Calculations on Rb2GeS3 (C2/m, No. 12) (temperature: 300) with Boltzmann equation in r²SCAN yield a mean κ_lat at T = 300 K obtained by solving the phonon Boltzmann equation with r2SCAN force constants of 0.55 W/(m·K), a worst-direction phonon thermal conductivity k_ph at 300 K (Boltzmann transport, r2SCAN) of 0.43 W/(m·K), an anisotropy factor κ_lat(max)/κ_lat(min) at T = 300 K from the BTE with the r2SCAN meta-GGA of 1.51, an average phonon linewidth-to-frequency ratio at 300 K from the Boltzmann transport equation with r2SCAN of 6.76 % and a coherence fraction κ_C/(κ_P + κ_C) at 300 K from r2SCAN BTE calculations of 25.94 %.